A (110)-oriented surface of MoCo3Al2 (P4/mmm, No. 123) (9.7 Å film) was studied in DFT-PBEsol, where its average nearest-neighbor distance equals 2.425 angstrom, its extent of the slab's atomic coordinates along the surface normal equals 8.122 angstrom and its minimum distance between any two atoms equals 2.365 angstrom.
Within DFT (LDA), BaMgAuGa2 (Imm2, No. 44) is found to have a computed energy band gap of 0.00 eV.
Within DFT-r2SCAN, Te substituting for Cl in KO2Cl (Cmcm) (1 in 8) is found to have a computed energy separation between the highest filled and lowest empty states of 0.863 eV.
Within DFT-HSE06, zirconium-site scandium in ZrAgZnSn (Pmmm, No. 47) (1 in 8) is found to have a density of states N(E) averaged over approximately EF ± 0.4 eV of 0.288 states/eV per atom.
Within TM, Hf3Ta4C7 (C2/m, No. 12) is found to have a density of states N(E) averaged over approximately EF ± 0.4 eV of 0.240 states/eV per atom.
A (110)-oriented surface of YRhGe (Pnma, No. 62) (5.4 Å film) was studied in DFT-r2SCAN, where its density of states N(E) averaged over approximately EF ± 0.2 eV equals 0.579 states/eV per atom.
An atomically thin sheet of In8TeS2Se5 (Pm, No. 6) (1 layer) was studied in rVV10, where its cleaving energy equals 0.33 J m-2.
Within AM05, a (10-10) slab of Mg3RhCu2In3 (about 13 Å thick (on the ordered crystal's own axes), with Hg for the outermost In) is found to have an E_vac − EF of 3.54 eV.